A slab model of the (100) surface of SrAuBi2 (thickness t ≈ 7 Å (ordered-cell indices), Eu substitution at the outermost Sr sites) was studied in HSE, where its electron work function equals 3.8 eV. Neutral nitrogen in an interstitial position in Nb3Rh7 in P-1 (supercell size: 30 atoms, chemical potential limit: Nb-rich) was studied in r²SCAN+D3(BJ)-ATM (remark: doubtful: it includes the strain energy of another functional's geometry), where its defect formation energy equals -0.3 eV. Ti3MoCo2(101) surface in P4/mmm (5.7 Å thick film) was studied in DFT-LDA, where its density of states N(E) averaged over approximately EF ± 0.2 eV equals 1.221 states/eV per atom. The (101) surface of K2OsO2Cl4 in I4/mmm (21.7 Å film) was studied in r²SCAN, where its surface energy γ equals 0.1 J/m^2. Tin replacing phosphorus in chalcopyrite-type CuPN2 (1-in-10 replacement) was studied in r²SCAN, where its total spin magnetic moment of the cell equals 1 μB and its largest local magnetic moment (spin contribution) equals 0.107 μB. Sulfur replacing arsenic (site 6 of 6) in AlBAs2 in P1 (1-in-24 replacement) was studied in HSE, where its calculated occupied-unoccupied gap equals 0.688 eV, its total spin magnetic moment of the cell equals 1 μB and its largest local magnetic moment (spin contribution) equals 0.302 μB. Within DFT-LDA, a neutral zinc-on-rhodium antisite defect in RhCu2Zn5 in C2/m (32-atom supercell, referenced to the pure elements) (remark: doubtful: it includes the strain energy of another functional's geometry) is found to have a defect formation energy of 1.6 eV. A neutral missing silver atom in AgFeI4 in I-4 (supercell of 30 atoms) was studied in GGA-PBEsol (remark: not the ground state), where its total spin magnetic moment of the cell equals 24 μB and its largest local magnetic moment (spin contribution) equals 3.444 μB. A neutral zirconium self-interstitial in Sc2ZrAl5 in I4/mmm (32-atom supercell, referenced to the pure elements) was studied in r²SCAN+SOC (remark: doubtful: it includes the strain energy of another functional's geometry), where its defect formation energy equals 2.3 eV. Palladium replacing iridium in LaCuIrGe2 in I-4m2 (1-in-5 replacement) was studied in r²SCAN+rVV10, where its substitutional energy equals -0.5 eV. Nb4VIr5(110) surface in P4/mmm (8.0 Å thick film) was studied in HISS, where its density of states N(E) averaged over approximately EF ± 0.2 eV equals 0.751 states/eV per atom. Within r²SCAN, mercury replacing copper (site 1 of 2) in enargite-type copper selenophosphate (1-in-12 replacement) is found to have an a of 7.851 Å, a cell length b of 6.686 Å, a c-axis length of 6.413 Å, an average distance from the dopant site to its 4 nearest neighbors of 2.680 Å and a volumetric strain based on volume per atom of 3.134 %. NiC2N2SeS in Cm was studied in HSE, where its calculated band gap equals 2.3 eV. Within HSE, the (010) surface of MnAl2 in Fddd (9.8 Å film) (remark: doubtful: it includes the strain energy of another functional's geometry) is found to have a surface energy γ of 1.3 J/m^2. Within r²SCAN, a neutral missing aluminum atom (site 1 of 3) in GaAl5Sb6 in R3 (48-atom supercell, referenced to the pure elements) is found to have a defect formation energy of 3.1 eV. BaHfP2(11-20) surface in R-3m (3.9 Å thick film) was studied in PET-OMat-S (machine-learned potential), where its surface energy γ equals 0.5 J/m^2. A sheet of ScHCl in R-3m (2 layers) was studied in N12, where its density of states N(E) averaged over approximately EF ± 0.2 eV equals 0.222 states/eV per atom. Within r²SCAN, calcium replacing strontium in SrIn2SnO6 in R3 (1-in-4 replacement) is found to have an a of 5.600 Å, a c-axis length of 14.86 Å, an average distance from the dopant site to its 6 nearest neighbors of 2.407 Å and a volumetric strain based on volume per atom of -0.966 %. Within r²SCAN, MgZr2(10-11) surface in C2/m (5.5 Å thick film) is found to have a surface energy γ of 1.4 J/m^2. Rh2AgSi in P4/mmm was studied in HISS, where its density of states N(E) averaged over approximately EF ± 0.4 eV equals 0.312 states/eV per atom. Within r²SCAN, Ti2Cu3Al in P63/mmc is found to have an a of 4.945 Å and a c-axis length of 7.879 Å. TiW2Mn in P4/nmm was studied in GGA-PBEsol, where its elastic constant C33 equals 428.2 GPa, its elastic constant C44 equals 83.90 GPa and its Poisson's ratio (Voigt–Reuss–Hill average) equals 0.333. Within PET-OMat-S (machine-learned potential), Au3Bi5Sb in P31m is found to have an elastic constant C44 of 14.48 GPa, a Poisson's ratio (Voigt–Reuss–Hill average) of 0.404, a polycrystalline longitudinal sound velocity of 2.510 km s⁻¹, a polycrystalline transverse sound velocity of 1.008 km s⁻¹ and an elastic Debye temperature θD of 113.0 K. Tin replacing zinc in AuCu3Zn4 in P4/mmm (1-in-16 replacement) was studied in r²SCAN, where its a equals 4.012 Å, its c-axis length equals 6.756 Å, its average distance from the dopant site to its 13 nearest neighbors equals 2.807 Å and its volumetric strain based on volume per atom equals 2.332 %.